Calculations on Ag on Dy's site in cubic Dy2O3 (on the 8a site with 6 O neighbours at a mean 2.28 Å) with DFT (r2SCAN) (remark: this charge state isn't settled) yield a net atomic charge of Ag from Bader analysis, defect charge state 0 of 1.13 e.

With DFT (r2SCAN), we obtain for ZnSe (space group F-43m) doped with Al to 1.4×10²¹ cm⁻³ (6.25% substitution of Zn) (neutral dopants on a regular lattice, r2SCAN cell of the dopant-free crystal, SOC off) (remark: not checked against measurements) a band velocity at EF normalised to the undoped value after correction for band folding by the dopant array of 0.99, a Bloch character of the unfolded band at the Fermi energy of 97 %, an Al character of the band at the Fermi surface of 5.1 % and a site-projected band weight at the Fermi surface (replaced atom, before doping) of 3.6 %.

Calculations on O2/β-Si3N4(0001) with 6.0 nm⁻² Si–H and 6.0 nm⁻² NH (coverage 0.67 per nm², reacted: O2H (with H from the surface, on Si)) with RPBE-D3//r2SCAN+rVV10 (remark: not checked against measurements; other products may be lower) yield a reactive chemisorption energy, gas-phase reference (negative = exothermic) of -2.13 eV.

With DFT (r2SCAN), we obtain for a Ga atom (bonded to 4 O; 3.25 Å from the defect) at an O vacancy holding one H (charge -1; as H on metal; the missing O was bonded to 2 In, 1 Ga and 1 Zn; nearest metals Ga at 1.8 Å, In at 2.1 Å, In at 2.2 Å, Zn at 2.2 Å and In at 3.5 Å) in amorphous In-Ga-Zn oxide (In:Ga:Zn = 5:1:3) (remark: such values missed their lab check; a learned potential made the glass; it may ionize in a larger cell; metals trap two of the electrons, and in HSE06 such forms are almost never as stable as charge +1) a quadrupole interaction constant C_Q of the ⁷¹Ga nucleus of 13.2 MHz and an asymmetry parameter of the nuclear quadrupole interaction of 0.15.

Calculations on the reaction CH3CH2I* → CH3CHI* + H* on Mo(110) precovered with 2.7 CH2CHCH2 per nm² (1.12 nm² cell) with rev-vdW-DF2 (remark: the barrier may be too high, as the path starts above the reactants' lowest state; a reactant or product has no intact minimum; further bonds break past the saddle) yield a dTS(C-H), breaking bond of 1.44 Å, a rigid-slab imaginary frequency at the first-order saddle point, given as a positive number of 1048 1/cm, a total net Bader charge of the adsorbed species in the TS geometry of -0.41 e and an E_ZPE(TS) − E_ZPE(IS) of -0.16 eV.

With harmonic transition-state theory on rev-vdW-DF2, we obtain for the reaction AlCl3* → AlCl2* + Cl* on Ir(111) precovered with 4.8 AlCl per nm² (1.03 nm² cell) (remark: this method missed its lab check on clean surfaces' barriers) a base-10 logarithm of the per-site reverse rate constant in s⁻¹ at 300 °C and unit coverages of 10.1 and a log10(sr) at 300 °C, with sr the reactive sticking coefficient without blocking by the layer of 0.0.

With r2SCAN+rVV10, we obtain for a single Sn adatom on unpassivated W-terminated WC(0001) (remark: this method missed its lab check on metal adatoms) an adatom adsorption energy, E_ads = E(slab+atom) − E(slab) − E(atom) of -4.196 eV.

Calculations on an ordered monolayer of the thiol C4H10S (R-SH → RS* + H*, R = butyl, H* on a surface anion) on clean GaN(10-10) (surface density 3.04 molecules per nm², 1 in each cell) with r2SCAN+rVV10 on rev-vdW-DF2 geometries (remark: not checked against measurements) yield a monolayer formation energy per molecule from the uncoated substrate and the vapor (negative values favorable) of -3.25 eV.

Calculations on the Al-Zr pair (AlHf–ZrHf) in monoclinic HfO2 (charge 0, spin 1/2, about C1 symmetry, nucleus: Al with 6 O at 1.85 to 2.12 Å, part of the defect, 2.12 Å from the atom with the most spin) with DD-PBE0 on HSE06 geometries (remark: a lower, rearranged state exists; the isotropic part lacks core polarization) yield a ²⁷Al Fermi contact coupling A_iso of -14.4 MHz and a ²⁷Al anisotropic hyperfine constant b (A∥ = a + 2b) of 0.83 MHz.

Calculations on an ordered monolayer of the amine C10H6F17N (R-NH2 → RNH2*, R = 1H,1H,2H,2H-perfluorodecyl) on clean rutile TiO2(110) (surface density 2.09 molecules per nm², 2 in each cell) with rev-vdW-DF2 (remark: this kind of calculation missed its lab check; sensitive to the slab's thickness) yield a d_SAM (top uncoated-surface atom to top adsorbate atom, excl. H) of 8.5 Å.

With r2SCAN on HSE06 geometries, we obtain for the W-Zn pair (WIn–ZnGa) in InGaZnO4 (space group P2/m, No. 10) (Ga and Zn ordered in rows, charge +1, spin 1/2, on the In site with 6 O at a mean 2.19 Å, about C1 symmetry, nucleus: O with 1 W at 2.03 Å, 1 Zn at 2.04 Å and 2 In at 2.21 to 2.24 Å, 2.03 Å from the atom with the most spin) an electric quadrupole interaction constant eQV_zz/h of O-17 of -0.95 MHz and a spin-up minus spin-down electron count in the atom's Voronoi cell of 0.042 electrons.

With RPBE//r2SCAN+rVV10, we obtain for the etch step *TaF3 + *F → TaF4(g) (the Ta is an adatom, and takes F from the terrace) on F-covered Ta(110) (0.8 F atoms per nm² on the terrace) (1.23 nm² surface cell) (remark: not checked against measurements; its electronic state is in doubt; the open-shell product is less sure) a reaction energy including product desorption of 1.96 eV.

Calculations on Ag at the Ru(0001)/N-terminated WC-type TaN(0001) coincidence interface (1 solute per 1.01 nm², 16:13 surface unit cell match, twist angle 13.9°, TaN strain 2.2% and 2.2%) with DFT (r2SCAN) (remark: not checked against measurements; an idealized interface, with no sites tried inside the TaN; the fracture surfaces are metastable) yield a surface segregation energy, substitutional solute in bulk Ru to the Ru fracture surface, negative if bound of -1.92 eV.

Calculations on Nb on the Zr site (NbZr) in monoclinic ZrO2 (space group P21/c, No. 14) (charge 0, spin 1/2, about C1 symmetry, nucleus: Nb with 7 O at 2.00 to 2.27 Å, part of the defect and with the most spin) with hybrid DFT (HSE06) (remark: not checked against measurements) yield a ⁹³Nb quadrupolar coupling constant (CQ) of 126 MHz and a nuclear quadrupole coupling asymmetry η of 0.48.

With DFT (r2SCAN), we obtain for Si diffusion along the Cu(111)/N-terminated TiN(111) coincidence interface (4:3 coincidence cell, rotation angle 30°, TiN strained by -2.4% and -2.4%) (remark: this method missed its lab check; an idealized interface) a total activation energy for diffusion along [-101] of 1.07 eV, a total activation energy for diffusion along [1-21] of 1.07 eV, an activation energy difference relative to bulk diffusion, along the easiest direction of -0.75 eV and an activation energy in the easiest direction minus the bulk value, plus the segregation energy of -1.00 eV.

Calculations on Nb on the Ga site (NbGa) in GaP (charge +1, spin 1/2, about D2d symmetry, nucleus: Ga with 4 P at 2.36 Å, 7.72 Å from the atom with the most spin, mean of 8 alike) with r2SCAN on HSE06 geometries yield a spin-up minus spin-down electron count in the atom's Voronoi cell of 0.001 electrons.

With DFT (r2SCAN), we obtain for a Zn atom (neighbours O at 1.93, 1.94 and 2.13 Å; H at 1.68 Å; nearest metal Ga at 2.98 Å; 1.68 Å from the defect) at an O vacancy holding one H (charge +1; as H on metal; the missing O was bonded to 2 In, 1 Ga and 1 Zn; nearest metals In at 2.0 Å, Zn at 2.1 Å, In at 2.4 Å, Ga at 3.0 Å and Ga at 3.3 Å) in amorphous In-Ga-Zn-O (In:Ga:Zn = 1:3:2) (remark: not checked against measurements; a learned potential made the glass; without the cell's charged background, about 0.2 eV higher per unit of positive charge; with the core hole its sign may differ) an initial-state Zn 1s core-level shift (CLS) from the mean Zn binding energy in the defect-free film of 0.74 eV and a change in the atom's initial-state Zn 1s binding energy on introducing the defect of 0.60 eV.

Calculations on [Sn(C2O4)2]²⁻ dissolved in water (distorted seesaw, singlet, ligand bound by 4 carboxyl O; ligand, in any protonation state: oxalate) with ωB97M-V/SMD//B3LYP-D4 with no outer waters yield a lowest Wiberg bond index (WBI) among the Sn–carboxyl O bonds of 0.31 and a max WBI(Sn–O_carboxyl) of 0.40.

Calculations on a freestanding (-111)-oriented monoclinic HfO2 (P21/c) thin film with a thickness of 6 cation layers (with 2 H2O taken up on each face, doped with 1 Ti for Hf per 44 Å² cell, dopants in the middle layers) with LDA on r2SCAN+rVV10 geometries (remark: not checked against measurements) yield a ΔE_sol (host + rutile TiO2 → doped host + monoclinic HfO2) of 0.338 eV per Ti.

With B3LYP-D4/C-PCM, we obtain for splitting of Si(CH3)(OH)2–OSiH3 (a cluster mimicking low-k organosilica) at the Si–O bond by OH⁻ under aqueous conditions (6 additional explicit H₂O, etchant at 1 mol L⁻¹, associative reaction path) (remark: this method missed its lab check) a Gibbs free energy rise ΔG (25 °C, between the two barrier-defining points of ωB97M-V) of 76.3 kJ/mol.

With r2SCAN+rVV10, we obtain for ferroelectric orthorhombic (Pca2_1) Hf0.5Zr0.5O2(111) sandwiched between short-circuited Ir(111) electrodes (6 cation planes thick, ordered alloy, fcc Ir strained to fit the film, abrupt single-domain model, polarization counted from cubic fluorite, polarized from bottom to top, with one O vacancy just under cation plane 3 from the bottom (by its place in the cubic fluorite), on a site that is threefold in the bulk, one per 45 Å², neutral cell, planes counted from the interface that the polarization points away from) (remark: not checked against measurements) a PDOS of cation plane 1 at the Fermi level of 0.066 per eV per cation, a PDOS of cation plane 2 at the Fermi level of 0.0033 per eV per cation, a PDOS of cation plane 3 at the Fermi level of 0.00031 per eV per cation, a PDOS of cation plane 4 at the Fermi level of 0.00024 per eV per cation, a PDOS of cation plane 5 at the Fermi level of 0.0039 per eV per cation and a PDOS of cation plane 6 at the Fermi level of 0.069 per eV per cation.

Calculations on an O vacancy complexed with NH near the o-Hf0.5Zr0.5O2(100)/a-SiO2 heterointerface (0.3 Å deep in the o-phase Hf0.5Zr0.5O2, relative to interface 1) with hybrid DFT (HSE06) (remark: one site in one model; the passivant doesn't stay bonded at the defect; the defect moves or rebonds away from this site; its depth differs with its charge) yield a spin-only total magnetic moment of the supercell, charge state +4 of 2 μB and a highest Hirshfeld atomic spin density, on N, q = +4 of 1.07 μB.

Calculations on the third transition state in the aqueous cleavage of the Zr-O bond of Zr(OH)3-OSi(OH)3 (a cluster model of a silicate of Zr) by HF with H3O⁺ (3 further explicit waters, etchant at 1 mol/L, its parts already together, a path on which the metal first binds the new group; at this point: Zr-O breaks) with B3LYP-D4/C-PCM yield a length of the Zr–O bond to the leaving group of 2.997 Å and an imag. freq. (abs. value) of 83 1/cm.

With HSE06 on r2SCAN+rVV10 geometries, we obtain for Hf0.5Zr0.5O2:Mg (Pca2₁, 3.12% cation-site substitution, 1.56% of O sites vacant for charge balance) (in-plane lattice fixed to the polar phase's (001) plane at +1% biaxial strain, most stable orientation of this phase, one Zr16Hf15MgO63 special quasirandom structure) (remark: not checked against measurements) a calculated E_gap (counting any defect levels) of 5.3 eV.